OH-terminated α-cristobalite SiO<sub>2</sub>(101) with 4.9 single Si-OH groups per nm², band of the symmetric C-H stretch of CH3 bonded to N (mixed with the C-H stretch of CH3 bonded to N; 6 modes per cell) at the reacting site after the step Hf-O-H* + Hf(NMe2)4 → Hf-O-Hf(NMe2)3* + HNMe2 (earlier: HfCl4 binds at O-H and loses Cl as HCl, then H2O replaces the grafted group's Cl with OH, releasing HCl (three times)), 1.6 nm² cell / r2SCAN+rVV10 (remark: such values missed their lab check in r2SCAN+rVV10; the product may have lower forms) / harmonic wavenumber of the band's lowest mode: 2928 cm-1 / harmonic wavenumber of the band's highest mode: 2942 cm-1
monoclinic HfO<sub>2</sub>, titanium-nitrogen pair (Ti<sub>Hf</sub>–N<sub>i</sub>), net spin 0 μB at charge +3 and 1 μB at charge +2, in a metastable form at charge +3 / HISS (remark: such values missed their lab check) / relaxation energy (charge +3, from the geometry of charge +2): 1.51 eV / Huang Rhys factor (charge +3, from the geometry of charge +2): 33 / effective phonon energy (charge +3, along the +3/+2 configuration coordinate): 41 meV / relaxation energy (charge +2, from the geometry of charge +3): 1.56 eV / Huang Rhys factor (charge +2, from the geometry of charge +3): 35 / effective phonon energy (charge +2, along the +3/+2 configuration coordinate): 40 meV
polar orthorhombic (Pca21) ZrO2 with Y on 6.25% of the cation sites and H on 3.12% of the anion sites, stress-free, one quasi-random Zr30Y2O62H2 cell / LDA (remark: not checked against measurements) / mean optical permittivity: 5.45
single Mo adatom on the Ta_0.75Mg_0.25 top layer of Ta(110) / transition-state theory on PBEsol with r2SCAN+rVV10's prefactor (remark: not checked against measurements; the adatom is metastable, as it's lower once it enters or rearranges the surface; the added element's arrangement is assumed) / rate per path of hopping in the easiest direction (25 °C): 1.5e-16 s⁻¹ / rate per path of hopping in the easiest direction (250 °C): 0.00035 s⁻¹